FrCs2ScF6 (I4/m) / PBEsol (remark: doubtful: the cell and its end members may not have kept one structure) / energy relative to the composition-weighted average of Fr₃ScF₆ and Cs₃ScF₆ in their I4/m forms 7.279 meV per atom